{"formula": "MgY2Li", "sg": "P4mm, No. 99", "xc": "PET-OMat-S (machine-learned potential)", "minimum optical phonon frequency ω_min at the Γ point (imaginary modes negative) [cm-1]": 110.1}
{"formula": "Al5NP3As", "sg": "Imm2, No. 44", "xc": "GGA-PBEsol", "minimum optical phonon frequency ω_min at the Γ point (imaginary modes negative) [cm-1]": 78.86}
{"formula": "BaAu2Ga2", "sg": "I4/mmm", "xc": "HSE12", "minimum optical phonon frequency ω_min at the Γ point (imaginary modes negative) [cm-1]": 55.91}
{"formula": "Sc2CuGa3", "sg": "P3m1, No. 156", "xc": "r²SCAN", "minimum optical phonon frequency ω_min at the Γ point (imaginary modes negative) [cm-1]": 121.8}
{"formula": "RuNi2Ag", "sg": "R-3m", "xc": "PET-OMat-S (machine-learned potential)", "minimum optical phonon frequency ω_min at the Γ point (imaginary modes negative) [cm-1]": 68.77}
{"formula": "NiPt5Fe2", "sg": "I4/mmm, No. 139", "case": "-3.6% (001) biaxial strain, out-of-plane dimension fixed", "xc": "MACE-MPA-0 (machine-learned potential)", "minimum optical phonon frequency ω_min at the Γ point (imaginary modes negative) [cm-1]": 69.68}
{"formula": "TiAgB", "sg": "Cmcm, No. 63", "xc": "HSE", "minimum optical phonon frequency ω_min at the Γ point (imaginary modes negative) [cm-1]": 143.9}
{"formula": "MnCo4Pd", "sg": "P2/m, No. 10", "xc": "GGA-PBEsol", "minimum optical phonon frequency ω_min at the Γ point (imaginary modes negative) [cm-1]": 94.42}
{"formula": "anatase-type ZrO2", "xc": "r2SCAN+D3(BJ)", "minimum optical phonon frequency ω_min at the Γ point (imaginary modes negative) [cm-1]": 133.5, "mean high-frequency relative permittivity": 4.122, "n_avg (long-wavelength limit, mean over directions)": 2.030, "birefringence (n_e − n_o)": -0.039, "experiment": "ZrO2 (baddeleyite, P21/c): size of the birefringence 0.07 (single crystal, at 589 nm); ZrO2 (phase not stated): electronic permittivity 4.8 (from refractive index squared), refractive index 2.2 (at 633 nm)"}
{"formula": "Ruddlesden-Popper Ba2ZrO4", "sg": "I4/mmm, No. 139", "xc": "GGA-PBEsol", "minimum optical phonon frequency ω_min at the Γ point (imaginary modes negative) [cm-1]": 77.88}
{"formula": "TaPt5", "sg": "C2/m, No. 12", "case": "+3% (001) biaxial strain, out-of-plane dimension fixed", "xc": "EAM (force field)", "minimum optical phonon frequency ω_min at the Γ point (imaginary modes negative) [cm-1]": 45.87}
{"formula": "Sr2CN2F2", "sg": "P-3m1, No. 164", "case": "ε_[1-100] = +0.5%, uniaxial", "xc": "optPBE-vdW", "minimum optical phonon frequency ω_min at the Γ point (imaginary modes negative) [cm-1]": 67.06}
{"formula": "LaMnSi", "sg": "P4/nmm, No. 129", "xc": "HSE", "remark": "doubtful", "minimum optical phonon frequency ω_min at the Γ point (imaginary modes negative) [cm-1]": 103.0}
{"formula": "tetragonal YC2", "case": "ε_[110] = -2%, uniaxial", "xc": "HSE", "minimum optical phonon frequency ω_min at the Γ point (imaginary modes negative) [cm-1]": 320.2}
{"formula": "RuRhInSn", "sg": "F-43m, No. 216", "xc": "rev-vdW-DF2", "minimum optical phonon frequency ω_min at the Γ point (imaginary modes negative) [cm-1]": 144.4}
{"formula": "La2MnCoSi6", "sg": "Amm2, No. 38", "case": "(001) biaxial strain, ε = -0.75%", "xc": "GGA-PBEsol", "minimum optical phonon frequency ω_min at the Γ point (imaginary modes negative) [cm-1]": 108.9}
{"formula": "AlGa4As5", "sg": "R3m", "xc": "GGA-PBEsol", "minimum optical phonon frequency ω_min at the Γ point (imaginary modes negative) [cm-1]": 42.90}
{"formula": "FeNi4", "sg": "I4/m", "xc": "r²SCAN", "minimum optical phonon frequency ω_min at the Γ point (imaginary modes negative) [cm-1]": 182.8}
{"formula": "CuO", "sg": "P4_2/mmc, No. 131", "xc": "HSE", "minimum optical phonon frequency ω_min at the Γ point (imaginary modes negative) [cm-1]": 176.8}
{"formula": "TiRu2RhAl2", "sg": "Cmmm", "case": "+2.4% uniaxial strain along [010], other dimensions held", "xc": "MACE-MPA-0 (machine-learned potential)", "minimum optical phonon frequency ω_min at the Γ point (imaginary modes negative) [cm-1]": 127.4}
{"formula": "Y3Sc3AuSi2", "sg": "P-62m, No. 189", "xc": "GGA-PBEsol", "minimum optical phonon frequency ω_min at the Γ point (imaginary modes negative) [cm-1]": 66.90}
{"formula": "Cu2MnSnSSe3", "sg": "Cm, No. 8", "xc": "GGA-PBEsol", "minimum optical phonon frequency ω_min at the Γ point (imaginary modes negative) [cm-1]": 57.40}
{"formula": "WRh", "sg": "Pmma", "xc": "GGA-PBEsol", "minimum optical phonon frequency ω_min at the Γ point (imaginary modes negative) [cm-1]": 88.80, "electron-phonon coupling constant λ": 0.486, "conduction-electron mean free path at 300 K [nm]": 7.062}
{"formula": "wurtzite-derived Zn2PN3", "case": "(010) biaxial strain, ε = +1%", "xc": "GGA-PBEsol", "minimum optical phonon frequency ω_min at the Γ point (imaginary modes negative) [cm-1]": 127.3, "mean high-frequency relative permittivity": 5.495, "n_avg (long-wavelength limit, mean over directions)": 2.344}